{"formula": "trigonal Ir₂Co₂PbGeO₁₂", "sg": "P31m, No. 157", "xc": "MS1", "remark": "doubtful: it includes the strain energy of another functional's geometry", "enthalpy of mixing ΔH_mix from the P-31m end members IrCoPbO₆ and IrCoGeO₆ [meV/atom]": -4.054}